Within PBE0-D3(BJ) on r2SCAN+rVV10 geometries, the reaction Si-O + HCl → Si-Cl + H-O of one molecule with one Si-O bond in PSG with a cation fraction P/(P + Si) of 1/9 (model Si32P4O74) (at a typical Si–O–Si linkage of 158°, breaking bond 1.61 Å, target Si bonded to 4 O, leaving O to 2 Si) (remark: the glass is a bond-switching model) is found to have a theoretical Γ-point band gap of the cell before the molecule is introduced of 7.79 eV, a theoretical Γ-point electronic gap of the cell in the initial state (molecule in place, not yet reacted) of 7.88 eV, a theoretical E_g(Γ) at the transition state of 7.21 eV and a theoretical cell bandgap at the Γ point after the reaction of 7.91 eV.
Within r2SCAN+rVV10//rev-vdW-DF2, MoO_ads → Mo_ads + O_ads on the (110) surface of molybdenum (remark: this method puts whole depositions too far uphill) is found to have a reaction energy with each species adsorbed separately of -0.45 eV.
Within r2SCAN ΔSCF, substitutional Sb on the Sn site complexed with substitutional N on the O site in rutile tin(IV) oxide (charge 0, atom: N with 1 Sb at 1.96 Å and 2 Sn at 2.03 to 2.04 Å, part of the defect) (remark: such values missed their lab check) is found to have a ΔE_B(N 1s) relative to N_O (q = -1) of 0.91 eV, an initial-state N 1s binding-energy shift with respect to the N_O defect with charge -1 of 0.89 eV and a core-hole screening contribution to the N 1s binding-energy shift with respect to substitutional N_O with charge -1 of 0.02 eV.
Within r²SCAN, O at an interstitial site in gold dialuminide (Fm-3m) (lowest-energy site, O coordinated by 2 Al, O from H2O with H2 released) (remark: not checked against measurements) is found to have a solution energy without ZPE correction of 0.63 eV and a dissolution energy including zero-point vibrational energy of 0.40 eV.
Within r2SCAN+rVV10 on rescaled rev-vdW-DF2 geometries, a layer of atomic O on the Si-terminated PtSi(011) surface (axes b < a < c, 10.1 O atoms/nm²) (remark: the same calculation in rev-vdW-DF2 missed its lab check on pure metals; metastable, as a structure with a displaced host atom lies over 1 eV lower) is found to have a mean adsorption energy per O atom (O taken from gaseous H2O minus H2, negative if exothermic) of 0.20 eV.
Mo(CO)6 adsorbed on a full inhibitor layer of trimethoxy(phenyl)silane (bound by SiPh(OMe)3 + H* → SiC8H11O2* + CH4O; 2.1 per nm²), less one molecule per cell, on non-crystalline SiO2 with 4.1 surface OH groups per square nanometer (A = 1.45 nm², P = 10 Pa) was studied in transition-state theory on ωB97M-V//r2SCAN+rVV10 (remark: not checked against measurements; one patch of a glass that a learned potential made; the reference layer relaxed to a lower form; the slab has a lower form; with estimated vibrations), where its log10 of the equilibrium fractional coverage by the intact molecule at 250 °C, ignoring reactions equals -6.0.
Within RPBE + a Boltzmann size-effect model, YRu2Si2 (yttrium ruthenium silicide) (I4/mmm) (orientation-averaged, single crystal, diffuse surface scattering (p = 0)) (remark: not checked against measurements; its bulk resistivity comes from a calculation that missed its lab check) is found to have a thin-film resistivity at 295 K and 5 nm thickness of 31.0 micro-ohm cm, a thin-film resistivity at 295 K and 10 nm thickness of 24.1 micro-ohm cm, a thin-film resistivity at 295 K and 20 nm thickness of 20.5 micro-ohm cm and a thin-film resistivity at 295 K and 50 nm thickness of 18.4 micro-ohm cm.
A surface Ga atom (bonded to 4 O, and to O of the adsorbate; 2.4 Å below the adsorbate-free surface's top heavy atom) beside intact adsorbed HCOOH on amorphous InGaZnO4 with 6.9 OH per nm² (coverage 0.86 per nm²) was studied in r2SCAN ΔSCF on r2SCAN+rVV10 geometries (remark: its lab check passed, but had no case like this; one small patch, and a learned potential made the glass; the surface is metastable, as it has a lower form; its calibration, in a metal, may not carry over), where its binding energy E_b of the gallium 2p3/2 level with respect to the vacuum level of the surface without adsorbates (calibrated to one measured line) equals 1122.36 eV.
Within DD-r2SCAN, Rh at an interstitial site in alpha-aluminum(III) oxide (R-3c) (M_tot = 0 μ_B at q = -1, M_tot = 1 μ_B at q = -2) (remark: the same atoms are lower as another defect; from an extrapolated curve; such values missed their lab check) is found to have an E(q = -2, R_eq of q = -1) − E(q = -2, R_eq of q = -2) of 1.77 eV and an electron–phonon coupling strength (Huang–Rhys factor) in charge state -2, from the geometry of charge state -1 of 55.
Within r2SCAN on r2SCAN+rVV10 geometries, a C atom (in C6H15NSi; bonded to 3 H and C; one of 4 alike) of reacted SiH3(NiPr2) (split into C6H16NSi (on N and Ta) and H (on Ta)) on distorted cubic TaN(100) without adsorbates (adsorption density 0.65 nm⁻²) (remark: the thin slab distorts; the surface is metastable, as it has a lower form; other products may be lower) is found to have a ground-state Bader charge of C of -0.01 e and a peak-to-peak variation of the initial-state carbon 1s shift among like atoms of 0.68 eV.
CH3COOH(aq) + Si(NH2)3(NHSiH3)(aq) → Si(NH2)3(OC(O)(CH3))(aq) + SiH3(NH2)(aq) (in pure water, 1 M undissociated molecules, continuum solvation only) was studied in PBE0-D3(BJ)/SMD//B3LYP-D4 (remark: checked against only a few measurements), where its Gibbs free energy of reaction at 25 °C equals -22.9 kJ/mol.
Within harmonic transition-state theory on r2SCAN+rVV10//rev-vdW-DF2, the reaction CH4* → CH3* + H* on Al-terminated RuAl(100) (remark: the same calculation in rev-vdW-DF2 missed its lab check on barriers) is found to have a log₁₀ of the forward rate constant k_f (s⁻¹) at 200 °C of -4.5, a log₁₀ of the forward rate constant k_f (s⁻¹) at 300 °C of -1.9, a log₁₀ of the forward rate constant k_f (s⁻¹) at 400 °C of -0.1, a log10 of the reverse reaction rate per site in s⁻¹ at unit coverages and 300 °C of 1.5 and a log10 of the probability of reaction per surface impingement from the gas at 300 °C of -13.3.